CoNi3GeSi3 (Pm), P = 3 GPa / r2SCAN+rVV10 / average DOS within approximately ±0.2 eV of the Fermi level: 0.252 states/eV per atom
Ti2Ru4RhAl3 (P4mm), -2.25% equibiaxial strain in (110) / GGA-PBEsol / average DOS within approximately ±0.2 eV of the Fermi level: 0.469 states/eV per atom / direction-averaged in-plane stress σip (positive for tension): -10.76 GPa
La2RuCuSb4 (P-4m2), -0.5% equibiaxial strain in (100) / GGA-PBE / average DOS within approximately ±0.2 eV of the Fermi level: 0.729 states/eV per atom / spin polarisation near the Fermi level: 1.42 % / maximum spin magnetic moment on a single atom: 0.220 Bohr magnetons / E_strain: 0.404 meV/atom / direction-averaged in-plane stress σip (positive for tension): -0.478 GPa
Cu2AgSn (Fm-3m), sheared by +1.5% between the [110] and [001] axes / GGA-PBEsol / average DOS within approximately ±0.2 eV of the Fermi level: 0.214 states/eV per atom / average Fermi velocity: 12.38 10⁵ m/s / E_strain: 0.637 meV/atom / shear stress: 0.904 GPa
Si5Ge3Sn2 (R3m), -0.75% equibiaxial strain in (0001) / GGA-PBEsol / average DOS within approximately ±0.2 eV of the Fermi level: 0.070 states/eV per atom
La2TiVO6 (Fm-3m) / GGA-PBEsol / average DOS within approximately ±0.2 eV of the Fermi level: 0.416 states/eV per atom / spin polarisation near the Fermi level: 24.26 % / maximum spin magnetic moment on a single atom: 0.918 Bohr magnetons
PtNiSi2 (P4mm), +3% uniaxial strain along [100] / LDA / average DOS within approximately ±0.2 eV of the Fermi level: 0.274 states/eV per atom / average Fermi velocity: 5.454 10⁵ m/s
ζ′-Au5Sn (R32), in the Au5Ga lattice / GGA-PBEsol / average DOS within approximately ±0.2 eV of the Fermi level: 0.252 states/eV per atom
CoAs (Pnma), -3% biaxial strain in the (001) plane / PW91 / average DOS within approximately ±0.2 eV of the Fermi level: 0.580 states/eV per atom / spin polarisation near the Fermi level: 21.05 % / maximum spin magnetic moment on a single atom: 0.302 Bohr magnetons
SbAlP2 (R3m) / revPBE+D3 (remark: doubtful) / average DOS within approximately ±0.2 eV of the Fermi level: 0.086 states/eV per atom
BiS2 (bismuth disulfide) (P63/mmc) / PBE+D3(BJ) / average DOS within approximately ±0.2 eV of the Fermi level: 0.839 states/eV per atom / energy relative to the C2/m phase: 383.1 meV/atom
Fe2RhCo (P4/mmm), sheared by +3.38% between the [100] and [001] axes / vdW-DF-C09 / average DOS within approximately ±0.2 eV of the Fermi level: 0.826 states/eV per atom / average Fermi velocity: 2.828 10⁵ m/s / spin polarisation near the Fermi level: -65.68 % / maximum spin magnetic moment on a single atom: 2.894 Bohr magnetons / E_strain: 5.714 meV/atom / shear stress: 4.072 GPa
CoCu (P3m1), +1.5% biaxial strain in the (0001) plane / WC / average DOS within approximately ±0.2 eV of the Fermi level: 0.725 states/eV per atom / spin polarisation near the Fermi level: -53.50 % / maximum spin magnetic moment on a single atom: 1.667 Bohr magnetons
ZnCu2P2 (I4/mmm) / TPSS / average DOS within approximately ±0.2 eV of the Fermi level: 0.309 states/eV per atom
WReS4 (P-6m2), in the WReSe4 lattice / r²SCAN / average DOS within approximately ±0.2 eV of the Fermi level: 0.392 states/eV per atom
ReSSe (P-3m1), in the WSSe lattice / GGA-PBE / average DOS within approximately ±0.2 eV of the Fermi level: 0.701 states/eV per atom
LiPd (P-6m2) / GGA-PBEsol / average DOS within approximately ±0.2 eV of the Fermi level: 0.331 states/eV per atom / average Fermi velocity: 7.409 10⁵ m/s
CuBiO3 (R-3c), P = 6 GPa / BLYP (remark: doubtful) / average DOS within approximately ±0.2 eV of the Fermi level: 0.302 states/eV per atom
KYIrO4 (I4mm) / GGA-PBEsol / average DOS within approximately ±0.2 eV of the Fermi level: 0.662 states/eV per atom / spin polarisation near the Fermi level: -29.66 % / maximum spin magnetic moment on a single atom: 0.246 Bohr magnetons
La2AsN2 (I4/mmm), P = 2 GPa / PBEsol+SOC (remark: doubtful) / average DOS within approximately ±0.2 eV of the Fermi level: 0.886 states/eV per atom
Si3C (R3m) / r²SCAN / average DOS within approximately ±0.2 eV of the Fermi level: 0.155 states/eV per atom / average Fermi velocity: 6.408 10⁵ m/s
NbN (Fm-3m), at 12 GPa / GGA-PBE / average DOS within approximately ±0.2 eV of the Fermi level: 0.437 states/eV per atom / average Fermi velocity: 8.752 10⁵ m/s
Ge2Ga2Te5 (P-3m1), -1.2% biaxial strain in the (0001) plane / LDA (remark: doubtful) / average DOS within approximately ±0.2 eV of the Fermi level: 0.380 states/eV per atom / E_strain: 2.272 meV/atom
ReMn5Pt2 (Amm2), uniaxial strain ∥ [001]: -2.4% / GGA-PBEsol / average DOS within approximately ±0.2 eV of the Fermi level: 0.560 states/eV per atom / E_strain: 9.567 meV/atom / uniaxial normal stress (compression negative): -10.40 GPa
AgCuIn (I4mm), uniaxial strain ∥ [001]: -0.5% / GGA-PBEsol / average DOS within approximately ±0.2 eV of the Fermi level: 0.252 states/eV per atom / average Fermi velocity: 11.85 10⁵ m/s / E_strain: 0.138 meV/atom / uniaxial normal stress (compression negative): -0.436 GPa
MoNbSe4 (P-6m2), P = 4 GPa / PBE+D3(BJ) / average DOS within approximately ±0.2 eV of the Fermi level: 0.442 states/eV per atom
CaF2-type PtGa2 / RPBE / average DOS within approximately ±0.2 eV of the Fermi level: 0.437 states/eV per atom / average Fermi velocity: 9.408 10⁵ m/s
L12 TiPd3 (Pm-3m) / GGA-PBE (remark: doubtful) / average DOS within approximately ±0.2 eV of the Fermi level: 0.360 states/eV per atom
CSi7 (Amm2) / GFN1-xTB (tight binding) / average DOS within approximately ±0.2 eV of the Fermi level: 0.144 states/eV per atom
GeC (germanium carbide) (P63/mmc), relaxed from the NiAs structure type / rev-vdW-DF2 / average DOS within approximately ±0.2 eV of the Fermi level: 0.285 states/eV per atom / average Fermi velocity: 6.878 10⁵ m/s / energy relative to the P63/mmc phase: 458.0 meV/atom
Sn5GeSi4 (R3m) / r²SCAN / average DOS within approximately ±0.2 eV of the Fermi level: 0.151 states/eV per atom
Pt3S2Se4 (C2/m), -2.4% uniaxial strain along [010], other dimensions held / rev-vdW-DF2 / average DOS within approximately ±0.2 eV of the Fermi level: 0.169 states/eV per atom / E_strain: 6.857 meV/atom / uniaxial normal stress (compression negative): -4.490 GPa